Calculated properties

## (10-10) Mg2ZnO3 surface [P-3m1], 7.8-Å-thick slab
PBE+D3(BJ) results
remark: doubtful: it includes the strain energy of another functional's geometry
surface energy per unit area: 3.04 J/m²

## (001) FeB-type TiSi surface [Pnma], 9.9-Å-thick slab
DFT-PBE results
remark: doubtful: it includes the strain energy of another functional's geometry
surface energy per unit area: 2.41 J/m²

## NaMnP [P4/nmm], (100) surface, 5.6 Å film
DFT-PBE results
surface energy per unit area: 0.94 J/m²

## B20 MnSi [P213], (001) surface, 9.0 Å film
DFT-PBE results
surface energy per unit area: 2.06 J/m²

## (100) PdSeS surface [Pca2_1], 8.7-Å-thick slab
DFT-PBEsol results
surface energy per unit area: 0.62 J/m²

## (110) InGa surface [Pm-3m], 7.5-Å-thick slab
LDA (VWN) results
remark: doubtful: it includes the strain energy of another functional's geometry
surface energy per unit area: 0.52 J/m²

## (110) ZnTe surface, 4.4-Å-thick slab
DFT-r2SCAN results
surface energy per unit area: 0.26 J/m²
expt.: surface energy = 0.56 J/m² ((110) face, fracture energy, fracture experiments)

## (11-20) In2PSb surface [P3m1], 8.9-Å-thick slab
DFT-PBE results
surface energy per unit area: 0.29 J/m²